Calculated properties

crystal & system & method & remark & ε(+2/+1) − E$_{VBM}$ (monoclinic HfO$_2$) [eV] & ε(+1/0) − E$_{VBM}$ (monoclinic HfO$_2$) [eV] & ε(0/-1) − E$_{VBM}$ (monoclinic HfO$_2$) [eV] & ε(-1/-2) − E$_{VBM}$ (monoclinic HfO$_2$) [eV] \\
\hline
an O vacancy with 2 Al in place of 2 Hf beside it near the interface of monoclinic HfO2(001) on amorphous SiO2 & 0.7 Å into the monoclinic HfO2 from interface 1 & TASK & one site in one model; a metastable level in HSE06; the same calculation in HSE06 missed its lab check & 0.39 & 0.59 & 5.48 & 4.99 \\